{"formula": "CSi3Ge4", "sg": "No. 160", "xc": "r2SCAN", "formation energy from the elements [eV per atom]": 0.32}
{"formula": "Mg2Zn3S4Se", "sg": "Imm2", "xc": "rMS-RPBEl", "remark": "doubtful: it includes the strain energy of another functional's geometry", "formation energy from the elements [eV per atom]": -0.94}
{"formula": "thallium chloroplatinate (Tl2PtCl6)", "sg": "No. 225", "xc": "r2SCAN+SOC", "formation energy from the elements [eV per atom]": -0.96}
{"formula": "NaAcPb2Se3S", "sg": "No. 71", "xc": "PBEsol", "formation energy from the elements [eV per atom]": -1.15}
{"formula": "TiCdGa2", "sg": "No. 123", "xc": "MS2", "remark": "doubtful: it includes the strain energy of another functional's geometry", "formation energy from the elements [eV per atom]": -0.31}
{"formula": "Pb2TeCl2", "sg": "No. 166", "xc": "r2SCAN+rVV10", "formation energy from the elements [eV per atom]": -1.00}
{"formula": "BeZnGe2As4", "sg": "I-42m", "xc": "HSE06", "remark": "doubtful: it includes the strain energy of another functional's geometry", "formation energy from the elements [eV per atom]": -0.23}
{"formula": "ZrFeIrIn", "sg": "No. 216", "xc": "HSE06", "formation energy from the elements [eV per atom]": -0.32}
{"formula": "Na2ZnO2", "sg": "No. 139", "xc": "HSE06", "formation energy from the elements [eV per atom]": -1.34, "measured": "Na2ZnO2 (phase not stated): formation enthalpy -188 kcal/mol (298 K)"}
{"formula": "BaHgF4", "sg": "No. 123", "xc": "HSE06", "formation energy from the elements [eV per atom]": -2.74}
{"formula": "CsRb2Bi", "sg": "Fm-3m", "xc": "PBEsol", "formation energy from the elements [eV per atom]": -0.37}
{"formula": "Sc2Co3Pt", "sg": "No. 166", "xc": "HSE06", "formation energy from the elements [eV per atom]": -0.68}